Formula; System; Theory; Remark; Result
polar orthorhombic (Pca21) Hf0.5Zr0.5O2 with N on 3.12% of the anion sites and compensating vacancies on 1.56% of the O sites; (111) film at -2% biaxial strain, one quasi-random Hf16Zr16O61N2 cell, single domain, axis 1 the long one and 3 along the polarization as counted from fluorite; r²SCAN+rVV10; not checked against measurements; piezoelectric constant d33,f of a clamped film (along its normal) -2.61 pm/V
Pca2_1 Hf0.5Zr0.5O2:(Al,Ti) with 6.25% Al and 3.12% Ti on the cation sublattice and 1.56% charge-compensating V_O on the O sublattice; no applied stress, random alloy modelled by one Zr15Hf14Al2TiO63 SQS, single-domain, axis convention: 1 the longest axis, 3 parallel to P on the fluorite-referenced branch; r2SCAN meta-GGA; not checked against measurements; piezoelectric constant d33,f of a clamped film (along c) -4.11 pm/V
polar orthorhombic (Pca21) HfO2 with Si on 3.12% of the cation sites and Ce on 3.12% of the cation sites; stress-free, one quasi-random Hf30SiCeO64 cell, single domain, axis 1 the long one and 3 along the polarization as counted from fluorite; r²SCAN+rVV10; not checked against measurements; piezoelectric constant d33,f of a clamped film (along c) -3.94 pm/V